First-principles data

Q: What does r²SCAN on r²SCAN+rVV10 geometries give for an N atom (bonded to 3 H, and to Hf of the surface; donating an H bond to O) of intact adsorbed NH3 on amine-functionalized monoclinic HfO2(001) bearing 3.8 bridging NH2 and 3.8 bridging OH groups per square nanometer (adsorbed at a surface density of 0.95 × 10¹⁴ per cm²) (remark: the surface is metastable, as it has a lower form)?
A: The net Bader charge of the nitrogen atom in the ground state is -1.29 e, the QTAIM charge of N in the presence of the core hole, including the hole's charge is -1.32 e and the Bader electron gain ΔN of the adsorbate in response to core ionization (overestimates the transferred charge) is 0.18.

Q: What does r²SCAN on r²SCAN+rVV10 geometries give for an N atom (bonded to 2 C and Ti, and to Ga of the surface; one of 2 alike) of intact adsorbed Ti(NMe2)4 on bare GaN(10-10) (coverage 1.01 per nm²) (remark: partly dissociated, with a bond stretched by over 18%)?
A: The net Bader charge of the nitrogen atom in the ground state is -1.27 e, the QTAIM charge of N in the presence of the core hole, including the hole's charge is -1.20 e and the Bader electron gain ΔN of the adsorbate in response to core ionization (overestimates the transferred charge) is 0.26.

Q: What does DFT (r2SCAN) give for Ti_Al–Li_Al in wurtzite AlN (charge -1, atom: N with 1 Ti at 1.83 Å, 2 Al at 1.86 Å and 1 Li at 2.12 Å, 1.8 Å from the defect)?
A: The net Bader charge on N in the ground state is -1.97 e and the N Bader charge variation ΔQ with respect to the perfect lattice is 0.43 e.

Task: estimate the r²SCAN on r²SCAN+rVV10 geometries result for an N atom (in Cl2H2NV; bonded to 2 H and V; donating an H bond to O) of the adsorbed product of the step O-VCl3* + NH3 → O-VCl2(NH2)* + HCl (earlier: VCl4 binds at O-H and loses Cl as HCl) on low-cristobalite SiO2 (101) facet terminated by single silanols at 4.9/nm² (adsorbed at a surface density of 0.61 × 10¹⁴ per cm²) (remark: the product may have lower forms).
Answer: net Bader charge of the nitrogen atom in the ground state -1.23 e, QTAIM charge of N in the presence of the core hole, including the hole's charge -1.20 e and Bader electron gain ΔN of the adsorbate in response to core ionization (overestimates the transferred charge) 0.20

Task: estimate the r²SCAN on r²SCAN+rVV10 geometries result for an N atom (in C16H41HfN4; bonded to H, 2 C and Hf; donating an H bond to O) of reacted Hf(NEt2)4 (turned into C16H41HfN4 (with H from the slab, on O)) on hydroxylated (-111) surface of monoclinic ZrO2 with 4.5 bridging OH groups per nm² (adsorbed at a surface density of 0.56 × 10¹⁴ per cm²) (remark: other products may be lower).
Answer: net Bader charge of the nitrogen atom in the ground state -1.22 e, QTAIM charge of N in the presence of the core hole, including the hole's charge -1.22 e and Bader electron gain ΔN of the adsorbate in response to core ionization (overestimates the transferred charge) 0.10

Task: estimate the r²SCAN on r²SCAN+rVV10 geometries result for an N atom (bonded to C and W) of intact adsorbed W(NtBu)2(NMe2)2 on bare (001) surface of C54-TiSi2 (adsorbed at a surface density of 0.64 × 10¹⁴ per cm²) (remark: the thin slab distorts; the surface is metastable, as it has a lower form; partly dissociated, with a bond stretched by over 18%; a bond of the surface opens).
Answer: net Bader charge of the nitrogen atom in the ground state -1.17 e, QTAIM charge of N in the presence of the core hole, including the hole's charge -1.14 e and Bader electron gain ΔN of the adsorbate in response to core ionization (overestimates the transferred charge) 0.85

Q: What does r²SCAN on r²SCAN+rVV10 geometries give for a surface N atom (bonded to 2 Si, and to Ta of the adsorbate; 0.2 Å below the adsorbate-free surface's top heavy atom) beside intact adsorbed TaCl5 on beta-Si3N4 (0001) (clean surface) (adsorbed at a surface density of 0.67 × 10¹⁴ per cm²) (remark: the surface is metastable, as it has a lower form; partly dissociated, with a bond stretched by over 18%)?
A: The net Bader charge of the nitrogen atom in the ground state is -1.93 e.

Task: estimate the r²SCAN on r²SCAN+rVV10 geometries result for a surface N atom (bonded to 2 H and Si, and to Ga of the adsorbate; donating an H bond to N; 0.1 Å below the adsorbate-free surface's top heavy atom) beside intact adsorbed GaMe3 on Si(100)-(2×1), with one NH2 and one H on each dimer, and every NH2 on the same side of the row (coverage 0.85 per nm²).
Answer: net Bader charge of the nitrogen atom in the ground state -1.63 e and QTAIM charge of N in the presence of the core hole, including the hole's charge -1.42 e